First-principles data

We ran r²SCAN on r²SCAN+rVV10 geometries on an Al atom (bonded to 3 Cl, and to O of the surface) of intact adsorbed AlCl3 on Al<sub>2</sub>O<sub>3</sub> (amorphous, 7.2 surface OH per nm²) (coverage 0.90 per nm²) (remark: one small patch, and a learned potential made the glass; the surface is metastable, as it has a lower form; a bond of the surface opens) and found that its Bader charge of Al (ground state) is 2.41 e, its Bader charge of Al (with the core hole, counting its charge) is 2.66 e and its adsorbate's gain of Bader electrons with the core hole (which overstates the charge transfer) is 0.16.